With LDA, we obtain for rhombohedral SnGeBi2Te5 (space group R3m) a calculated direct band gap of 0.406 eV.
Calculations on C49-titanium disilicide (-2% isotropic strain within the (100) plane) with GGA-PBEsol yield a calculated bandgap energy of 0.0 eV. Experimentally, unstrained TiSi2 (C49, Cmcm) has a band gap of 0 eV (metallic, no gap).